| compound | symmetry | system | method | remark | result |
|---|---|---|---|---|---|
| sinoite (Si₂N₂O) | - | Cu substituting for Si, spin magnetic moments of 1 and 0 μB in charge states -2 and -3, respectively | r²SCAN | such energies were too low in their lab check | vertical emission energy for radiative electron capture at charge state -2 0.12 eV; vertical defect-to-conduction-band transition energy, initial charge -3 1.75 eV; vertical luminescence energy for valence-band hole capture, initial defect charge -3 3.88 eV; vertical valence-band-to-defect transition energy, initial charge -2 5.51 eV |
| InP | F-43m, cubic | ordered alloy with Sn substituting for 1 of 8 In atoms, In₇SnP₈ (F-43m), uncharged cell, stretched in the [111] direction with all other strains free to relax | GGA-PBEsol | - | σ_true (tension, ε = 1%) 0.62 GPa; σ_true (tension, ε = 2.5%) 1.78 GPa; σ_true (tension, ε = 5%) 3.87 GPa; σ_true (tension, ε = 7.5%) 5.95 GPa; σ_true (tension, ε = 10%) 7.90 GPa; σ_true (tension, ε = 12.5%) 9.55 GPa |
| alpha-Al₂O₃ | - | pair made of C substituting for Al and Si substituting for Al, charge +1, spin 1/2, about C3 symmetry, nucleus: O with 4 Al at 1.84 to 1.96 Å, 2.57 Å from the atom with the most spin, mean of 3 alike | HSE | - | p contribution to the site's PAW-sphere spin magnetisation 0.010 electrons |
| hydroxylated m-ZrO₂(001) at a bridging OH coverage of 7.5 nm⁻² | - | C atom (in C12H29N3Ta; bonded to 3 H and C; one of 7 alike) of the adsorbed product of the step O-H* + Ta(NtBu)(NEt2)3 → O-Ta(NtBu)(NEt2)2* + HNEt2, areal coverage of 0.93 per square nanometer | r2SCAN ΔSCF on r2SCAN+rVV10 geometries | not checked against measurements; the product may have lower forms | core-level C 1s binding-energy shift (relative to C bonded to 3 H and C in gaseous Ta(NtBu)(NEt2)3, C-C 1.53 Å) -0.28 eV; initial-state part of the C 1s shift (relative to C bonded to 3 H and C in gaseous Ta(NtBu)(NEt2)3, C-C 1.53 Å) 0.57 eV; final-state (screening) part of the C 1s shift (relative to C bonded to 3 H and C in gaseous Ta(NtBu)(NEt2)3, C-C 1.53 Å) -0.85 eV |
| PFO* → PF* + O* on Rh(100) | - | - | harmonic transition-state theory on optB88-vdW//rev-vdW-DF2 | the same calculation in rev-vdW-DF2 missed its lab check on barriers | decadic logarithm of the forward rate coefficient in s⁻¹ at 200 °C 0.3; decadic logarithm of the forward rate coefficient in s⁻¹ at 300 °C 2.5; decadic logarithm of the forward rate coefficient in s⁻¹ at 400 °C 4.0; log₁₀(k_−1/s⁻¹), reverse step, per site with θ = 1 for each reacting adsorbate, T = 300 °C -0.7 |
| baddeleyite-type HfO₂ | - | pair made of Nb substituting for Hf and Y substituting for Hf, charge -1, spin 1/2, about C1 symmetry, nucleus: O with 1 Nb at 2.02 Å and 2 Hf at 2.07 to 2.12 Å, 2.02 Å from the atom with the most spin | DD-PBE0 on HSE06 geometries | the sign means little, as η is near 1 | ¹⁷O CQ -1.55 MHz |
| InGaZnO4 | P2/m | N on O's site next to Si on Ga's site, with its cations ordered, on the O site with 2 Ga + 2 Zn neighbours at a mean 2.03 Å, net spin 1 μB at charge +3 and 0 μB at charge +2 | r²SCAN | the pair isn't bound at some charges; one charge would lose its carrier to a band; from an extrapolated curve; such barriers missed their lab check, and real ones can be far lower | classical electron capture barrier at charge +3 from the configuration coordinate diagram 0.07 eV; Marcus activation energy for electron capture by the defect in charge state +3 0.11 eV; Eb (Marcus), hole capture, q = +2 0.49 eV |
| (CH₃)₂NNH₂(a) → CH₃N(CH₂)NH₂(a) + H(a) on the Mo(110) surface with a preadsorbed oxygen density of 10.7 atoms/nm² | - | 1.12 nm² of surface per periodic cell | rev-vdW-DF2 | this method missed its lab check on clean surfaces' barriers; the layer rearranges into a higher form than its reference, and a lower one may exist; the layer has a lower arrangement that the search missed; the barrier may be too high, as the path starts above the reactants' lowest state | reaction barrier measured from the adsorbed reactant 1.59 eV |